formula	space group	system	functional	remark	surface energy σ [J/m^2]	experiment
LiNbO3-type ZnTiO3	R3c	(11-20) surface, 10.3 Å film	GGA-PBE	-	1.0	-
HfZr₂N₃	I4/mmm	(110) face, slab thickness = 4.5 Å	PET-MAD-S 1.6 (machine-learned potential)	-	1.6	-
tin monosulfide (SnS)	Pnma	(010) face, slab thickness = 10.0 Å	MACE-MPA-0 (machine-learned potential)	-	0.4	-
Fe₃Co	Cmmm	(010) face, slab thickness = 6.0 Å	GGA-PBE	-	2.4	-
CdZnSeTe	R3m	(11-20) surface, 8.6 Å film	GGA-PBEsol	-	0.3	-
C40 niobium disilicide	P6₂22	(0001) face, slab thickness = 8.8 Å	r²SCAN	doubtful: it includes the strain energy of another functional's geometry	2.4	-
orthorhombic copper germanium selenide	Imm2	(100) face, slab thickness = 4.0 Å	r²SCAN	doubtful: it includes the strain energy of another functional's geometry	0.3	-
CoTi	Pm-3m	(110) face, slab thickness = 12.5 Å	RPBE	doubtful: it includes the strain energy of another functional's geometry	1.7	-
VMoN₂	P-3m1	(10-10) face, slab thickness = 7.3 Å	LDA	-	2.8	-
In₄GaPAs₄	I-4m2	(100) face, slab thickness = 8.4 Å	MACE-MPA-0 (machine-learned potential)	-	0.5	-
PdCrSb₂	P-3m1	(10-10) face, slab thickness = 10.6 Å	SevenNet-0 (machine-learned potential)	-	0.6	-
SbVTe₄	Pmn2₁	(100) face, slab thickness = 7.2 Å	PW91	doubtful: it includes the strain energy of another functional's geometry	0.1	-
cubic aluminum phosphide	-	(110) face, slab thickness = 11.6 Å	r²SCAN	doubtful: it includes the strain energy of another functional's geometry	1.1	-
Nb₂AsP	Imm2	(010) face, slab thickness = 3.4 Å	GGA-PBE	doubtful: it includes the strain energy of another functional's geometry	1.8	-
LaScAl₂O₆	Imm2	(100) face, slab thickness = 5.3 Å	LDA	doubtful: it includes the strain energy of another functional's geometry	1.5	-
HfZr₂TiN₂	Amm2	(010) face, slab thickness = 7.7 Å	PET-OMAD-S (machine-learned potential)	-	2.2	-
BiVN₂F₂	Cmmm	(010) face, slab thickness = 11.3 Å	MACE-MPA-0 (machine-learned potential)	-	0.1	-
WAlAs	I4mm	(110) face, slab thickness = 11.6 Å	optB88-vdW	doubtful: it includes the strain energy of another functional's geometry	1.9	-
C14 W₂Ni₃Si	-	(10-10) face, slab thickness = 12.3 Å	GGA-PBE	-	2.9	-
ScInN₂	P4/mmm	(110) face, slab thickness = 4.6 Å	PET-MAD-S 1.6 (machine-learned potential)	-	1.1	-
diaspore (HAlO₂)	Pnma	(110) face, slab thickness = 5.5 Å	GGA-PBEsol	doubtful: it includes the strain energy of another functional's geometry	1.4	HAlO2 (boehmite, Cmcm): mean surface energy = 0.5 J/m² (surface enthalpy)
HfNb₃Ti₂C₆	C2/m	(100) face, slab thickness = 6.6 Å	PET-OMat-S (machine-learned potential)	-	1.6	-
TiNbCu4	Amm2	(110) surface, 3.8 Å film	r²SCAN	doubtful: it includes the strain energy of another functional's geometry	2.0	-
TaNb₂CN₂	Imm2	(010) face, slab thickness = 8.8 Å	GGA-PBE	doubtful: it includes the strain energy of another functional's geometry	1.3	-